Calculated properties

Ni5Al6 [Immm] | DFT (r2SCAN) | reflectance (450 nm): 40 % | reflectance (550 nm): 40 % | reflectance (633 nm): 44 % | reflectance (650 nm): 47 %
Pb₄ZrSb₃O₁₃ [No. 160] | DFT (r2SCAN) | reflectance (450 nm): 15 % | reflectance (550 nm): 13 % | reflectance (633 nm): 12 % | reflectance (650 nm): 11 %
CaFeAl₉ [No. 194] | DFT (r2SCAN) | reflectance (450 nm): 67 % | reflectance (550 nm): 63 % | reflectance (633 nm): 63 % | reflectance (650 nm): 63 %
Mg₂Al₇ [No. 162] | DFT (r2SCAN) | reflectance (450 nm): 87 % | reflectance (550 nm): 88 % | reflectance (633 nm): 87 % | reflectance (650 nm): 87 %
ScRuCuIn [No. 47] | DFT (r2SCAN) | reflectance (450 nm): 45 % | reflectance (550 nm): 48 % | reflectance (633 nm): 49 % | reflectance (650 nm): 50 %
Zr₆Co₂Rh [No. 71] | DFT (r2SCAN) | reflectance (450 nm): 55 % | reflectance (550 nm): 57 % | reflectance (633 nm): 59 % | reflectance (650 nm): 59 %
Y₂PtSi₂ [No. 127] | DFT (r2SCAN) | reflectance (450 nm): 50 % | reflectance (550 nm): 49 % | reflectance (633 nm): 51 % | reflectance (650 nm): 50 %
ordered Ba₀.₅Sr₀.₅In [No. 25] | DFT (r2SCAN) | reflectance (450 nm): 61 % | reflectance (550 nm): 57 % | reflectance (633 nm): 52 % | reflectance (650 nm): 51 %
CaMnCuC [No. 129] | DFT (r2SCAN) | reflectance (450 nm): 37 % | reflectance (550 nm): 48 % | reflectance (633 nm): 52 % | reflectance (650 nm): 50 %
Ti₄NbN [No. 15] | DFT (r2SCAN) | reflectance (450 nm): 50 % | reflectance (550 nm): 53 % | reflectance (633 nm): 54 % | reflectance (650 nm): 55 %
Hf₃CoBi [No. 11] | DFT (r2SCAN) | reflectance (450 nm): 47 % | reflectance (550 nm): 48 % | reflectance (633 nm): 50 % | reflectance (650 nm): 49 %
LaSb₂O₆ [No. 162] | DFT (r2SCAN) | reflectance (450 nm): 16 % | reflectance (550 nm): 11 % | reflectance (633 nm): 13 % | reflectance (650 nm): 13 %